Computed values

According to DFT (r2SCAN), an O atom (bonded to 3 Ga; 2.75 Å from the defect) at an O vacancy (charge +2; the missing O was bonded to 2 Ga and 2 Zn; nearest metals Zn at 2.1 Å, Ga at 2.3 Å, Ga at 2.4 Å, Zn at 2.4 Å and Ga at 2.9 Å) in amorphous InGaZnO4 of low density (5.53 g/cm³) (remark: such values missed their lab check; a learned potential made the glass) has a quadrupole coupling C_Q of ¹⁷O of 5.81 MHz and a field-gradient asymmetry η of 0.61.

At the HSE06 on r²SCAN geometries level, an O atom (bonded to 1 Ga and 2 Zn; 3.79 Å from the defect) at interstitial H (charge -1; as a hydroxyl; nearest metals Zn at 2.4 Å, Zn at 2.5 Å, Ga at 2.5 Å, Ga at 2.8 Å and In at 3.2 Å) in amorphous In-Ga-Zn oxide (In:Ga:Zn = 1:1:4) (remark: such values missed their lab check; a learned potential made the glass; it may ionize in a larger cell; metals trap two of the electrons, and in HSE06 such forms are almost never as stable as charge +1; includes a lasting rearrangement of the glass) shows a quadrupole coupling C_Q of ¹⁷O of -4.19 MHz.

At the LAK on r²SCAN geometries level, an O atom (bonded to 2 In and 2 Zn; 3.08 Å from the defect) at an O vacancy (charge 0; the missing O was bonded to 3 In and 1 Ga; nearest metals Ga at 1.8 Å, In at 2.0 Å, In at 2.4 Å, In at 2.5 Å and Ga at 3.5 Å) in a-InGaZnO (In:Ga:Zn = 2:1:2) (remark: such values missed their lab check; a learned potential made the glass) shows a quadrupole coupling C_Q of ¹⁷O of 1.92 MHz.

At the HSE06 on r²SCAN geometries level, an O atom (bonded to 1 In, 2 Ga and 1 Zn; to 1 In and 2 Ga without the defect; 3.43 Å from the defect) at interstitial H (charge +1; as a hydroxyl; nearest metals Zn at 2.5 Å, Zn at 2.7 Å, Ga at 2.8 Å, In at 2.8 Å and In at 2.9 Å) in a-InGaZnO (In:Ga:Zn = 2:2:1) (remark: such values missed their lab check; a learned potential made the glass) shows a quadrupole coupling C_Q of ¹⁷O of 3.69 MHz.

At the HSE06 on r²SCAN geometries level, an O atom (bonded to 1 In and 3 Zn; 3.89 Å from the defect) at interstitial H (charge +1; as a hydroxyl; nearest metals Zn at 2.5 Å, In at 2.6 Å, Zn at 2.6 Å, Zn at 2.6 Å and Zn at 2.6 Å) in amorphous In-Zn oxide (In:Zn = 1:3) (remark: such values missed their lab check; a learned potential made the glass) shows a quadrupole coupling C_Q of ¹⁷O of 3.29 MHz.

According to HSE06 on r²SCAN geometries, an O atom (bonded to 2 In and 2 Zn; 3.53 Å from the defect) at an O vacancy (charge 0; the missing O was bonded to 1 In and 3 Zn; nearest metals Zn at 1.5 Å, Zn at 1.7 Å, Zn at 1.7 Å, Zn at 2.7 Å and In at 3.0 Å) in a-In-Zn-O (cation ratio In:Zn = 1:1) (remark: such values missed their lab check; a learned potential made the glass; it may ionize in a larger cell; includes a lasting rearrangement of the glass; the sign means little, as η is near 1) has a quadrupole coupling C_Q of ¹⁷O of 1.04 MHz.

At the HSE06 on r²SCAN geometries level, an O atom (bonded to 2 In, 1 Ga and 1 Zn; 2.93 Å from the defect) at an O vacancy holding one H (charge +1; as H on metal; the missing O was bonded to 1 Ga and 3 Zn; nearest metals Zn at 1.7 Å, Zn at 1.9 Å, Zn at 2.1 Å, Ga at 2.7 Å and In at 3.5 Å) in a-InGaZnO (In:Ga:Zn = 1:2:1) (remark: such values missed their lab check; a learned potential made the glass) shows a quadrupole coupling C_Q of ¹⁷O of -2.34 MHz.

At the DFT (r2SCAN) level, an O atom (bonded to 3 In; 3.78 Å from the defect) at an O vacancy holding two H (charge 0; as two H on metals; the missing O was bonded to 3 In and 1 Zn; nearest metals In at 2.0 Å, In at 2.2 Å, In at 2.3 Å, Zn at 3.1 Å and Ga at 3.6 Å) in a-InGaZnO (In:Ga:Zn = 2:1:1) (remark: such values missed their lab check; a learned potential made the glass) shows a quadrupole coupling C_Q of ¹⁷O of 5.18 MHz and a field-gradient asymmetry η of 0.81.

According to HSE06 on r²SCAN geometries, an O atom (neighbours Ga at 1.85 Å (which has 5 O), Zn at 1.97 Å (4 O), Zn at 2.02 Å (4 O), In at 2.25 Å (4 O); 2.87 Å from the defect) at an O vacancy (charge 0; the missing O was bonded to 2 In and 1 Ga; nearest metals In at 1.5 Å, In at 1.6 Å, Ga at 2.9 Å, Ga at 3.1 Å and In at 3.4 Å) in amorphous In-Ga-Zn oxide (In:Ga:Zn = 3:1:2) (remark: such values missed their lab check; a learned potential made the glass; it may ionize in a larger cell; includes a lasting rearrangement of the glass) has a quadrupole coupling C_Q of ¹⁷O of 3.35 MHz and a field-gradient asymmetry η of 0.67.

At the r²SCAN with semicore states level, an O atom (bonded to 1 In, 1 Ga and 1 Zn at 1.81 to 2.08 Å) in a-InGaZnO (In:Ga:Zn = 5:1:6) (defect-free, quenched sample 4) (remark: such values missed their lab check; a learned potential made the glass) shows a quadrupole coupling C_Q of ¹⁷O of 5.26 MHz.

According to HSE06 on r²SCAN geometries, an O atom (bonded to 2 In and 1 Ga; 3.73 Å from the defect) at interstitial H (charge +1; as a hydroxyl; nearest metals Ga at 2.5 Å, In at 2.6 Å, In at 2.6 Å, In at 2.9 Å and In at 2.9 Å) in a-In-Ga-O (cation ratio In:Ga = 1:2) (remark: such values missed their lab check; a learned potential made the glass; includes a lasting rearrangement of the glass) has a quadrupole coupling C_Q of ¹⁷O of 4.97 MHz.

According to DFT (r2SCAN), an O atom (bonded to 2 In and 1 Ga; 3.20 Å from the defect) at interstitial H (charge -1; as a hydroxyl; nearest metals Ga at 2.5 Å, In at 2.6 Å, In at 2.7 Å, Ga at 2.8 Å and In at 3.1 Å) in a-InGaZnO (In:Ga:Zn = 4:1:1) (remark: such values missed their lab check; a learned potential made the glass; metals trap two of the electrons, and in HSE06 such forms are almost never as stable as charge +1; includes a lasting rearrangement of the glass) has a quadrupole coupling C_Q of ¹⁷O of 4.50 MHz and a field-gradient asymmetry η of 0.48.

According to LAK on r²SCAN geometries, an O atom (bonded to 2 In and 2 Ga; 2.72 Å from the defect) at an O vacancy (charge 0; the missing O was bonded to 1 In and 2 Ga; nearest metals Ga at 1.7 Å, Ga at 1.7 Å, In at 2.5 Å, In at 2.9 Å and Ga at 3.2 Å) in a-In-Ga-O (cation ratio In:Ga = 1:1) (remark: such values missed their lab check; a learned potential made the glass) has a quadrupole coupling C_Q of ¹⁷O of -0.86 MHz.

At the LAK on r²SCAN geometries level, an O atom (bonded to 3 Ga; 3.08 Å from the defect) at an O vacancy (charge 0; the missing O was bonded to 1 In, 1 Ga and 1 Zn; nearest metals Zn at 1.7 Å, In at 2.0 Å, Ga at 2.6 Å, Zn at 3.2 Å and Ga at 3.6 Å) in amorphous In-Ga-Zn oxide (In:Ga:Zn = 1:3:2) (remark: such values missed their lab check; a learned potential made the glass) shows a quadrupole coupling C_Q of ¹⁷O of 5.16 MHz.

At the HSE06 on r²SCAN geometries level, an O atom (bonded to 1 In and 2 Zn; 2.73 Å from the defect) at interstitial H (charge -1; as H on metal; nearest metals In at 1.9 Å, In at 2.0 Å, In at 2.7 Å, Zn at 2.9 Å and In at 3.2 Å) in a-InGaZnO (In:Ga:Zn = 3:1:1) (remark: such values missed their lab check; a learned potential made the glass; usually not the lowest form at this charge; includes a lasting rearrangement of the glass) shows a quadrupole coupling C_Q of ¹⁷O of 5.83 MHz.

At the LAK on r²SCAN geometries level, an O atom (bonded to 3 In and 1 Zn; 3.20 Å from the defect) at interstitial H (charge +1; as a hydroxyl; nearest metals Zn at 2.2 Å, In at 2.5 Å, In at 2.5 Å, Zn at 2.7 Å and In at 2.8 Å) in a-In-Zn-O (cation ratio In:Zn = 5:1) (remark: such values missed their lab check; a learned potential made the glass) shows a quadrupole coupling C_Q of ¹⁷O of -1.66 MHz.